{"formula": "MnRuPdAl", "sg": "F-43m, cubic", "xc": "DFT-PBEsol", "remark": "not the ground state", "density [g/cm3]": 8.907, "avg. NN distance r_NN [angstrom]": 2.597, "a-axis lattice constant [angstrom]": 5.998, "average distance from the Pd site to its 8 nearest neighbors [angstrom]": 2.597}
{"formula": "CdZnO2", "sg": "P-4m2", "xc": "DFT-PBEsol", "density [g/cm3]": 6.268, "avg. NN distance r_NN [angstrom]": 2.036, "a-axis lattice constant [angstrom]": 3.366, "c [angstrom]": 4.905, "average distance from the Cd site to its 4 nearest neighbors [angstrom]": 2.189}
{"formula": "Ca2SnPtO6", "sg": "C2/m, monoclinic", "xc": "DFT-r2SCAN", "density [g/cm3]": 6.837, "avg. NN distance r_NN [angstrom]": 2.105, "a-axis lattice constant [angstrom]": 10.16, "cell parameter along the b axis [angstrom]": 3.137, "c [angstrom]": 7.464, "β (conventional cell) [degrees]": 90.23}
{"formula": "NaKSe", "sg": "P4/nmm, tetragonal", "xc": "DFT-HSE06", "density [g/cm3]": 2.498, "avg. NN distance r_NN [angstrom]": 2.937, "a-axis lattice constant [angstrom]": 4.812, "c [angstrom]": 8.101, "average distance from the K site to its 4 nearest neighbors [angstrom]": 3.208}
{"formula": "Sc3Ru2Al", "sg": "P4/mmm, tetragonal", "xc": "DFT-r2SCAN", "density [g/cm3]": 5.787, "avg. NN distance r_NN [angstrom]": 2.773, "a-axis lattice constant [angstrom]": 3.264, "c [angstrom]": 9.805, "average distance from the Al site to its 14 nearest neighbors [angstrom]": 3.088}
{"formula": "Al3GaInN5", "sg": "Imm2, orthorhombic", "xc": "DFT-r2SCAN", "density [g/cm3]": 5.902, "avg. NN distance r_NN [angstrom]": 2.039, "a-axis lattice constant [angstrom]": 2.964, "cell parameter along the b axis [angstrom]": 4.262, "c [angstrom]": 14.95, "average distance from the Al site to its 6 nearest neighbors [angstrom]": 2.094}
{"formula": "Hf3TiBi2P2", "sg": "P3m1", "xc": "DFT-r2SCAN", "density [g/cm3]": 10.69, "avg. NN distance r_NN [angstrom]": 2.641, "a-axis lattice constant [angstrom]": 3.800, "c [angstrom]": 13.21, "average distance from the Ti site to its 3 nearest neighbors [angstrom]": 2.484}
{"formula": "TiNb2Si2C5", "sg": "R3m, rhombohedral", "xc": "DFT-r2SCAN", "density [g/cm3]": 4.655, "avg. NN distance r_NN [angstrom]": 1.962, "a-axis lattice constant [angstrom]": 3.245, "c [angstrom]": 41.05, "average distance from the Ti site to its 4 nearest neighbors [angstrom]": 2.025}
{"formula": "AlPt2In", "sg": "Pmm2, orthorhombic", "xc": "DFT-r2SCAN", "density [g/cm3]": 11.98, "avg. NN distance r_NN [angstrom]": 2.586, "a-axis lattice constant [angstrom]": 2.861, "cell parameter along the b axis [angstrom]": 3.864, "c [angstrom]": 6.670, "average distance from the Al site to its 12 nearest neighbors [angstrom]": 3.017}
{"formula": "Pb2Sn2ZnTe5", "sg": "P3m1, trigonal", "xc": "DFT-r2SCAN", "density [g/cm3]": 6.723, "avg. NN distance r_NN [angstrom]": 2.953, "a-axis lattice constant [angstrom]": 4.486, "c [angstrom]": 19.21, "average distance from the Zn site to its 2 nearest neighbors [angstrom]": 2.690}
{"formula": "MnB2", "sg": "P63/mmc, hexagonal", "expt.": "MnB2 (hexagonal, P6/mmm): density = 5.3 g/cm³ (298 K)", "xc": "DFT-r2SCAN", "density [g/cm3]": 5.367, "avg. NN distance r_NN [angstrom]": 1.852, "a-axis lattice constant [angstrom]": 2.931, "c [angstrom]": 12.73, "average distance from the Mn site to its 10 nearest neighbors [angstrom]": 2.203}
{"formula": "Ag3AuIn8", "sg": "Pm-3m, cubic", "xc": "DFT-r2SCAN", "density [g/cm3]": 8.294, "avg. NN distance r_NN [angstrom]": 2.857, "a-axis lattice constant [angstrom]": 6.605, "mean nearest-neighbour (NN) distance of gold for a coordination number of 8 [angstrom]": 2.855, "mean nearest-neighbour (NN) distance of silver for a coordination number of 8 [angstrom]": 2.862}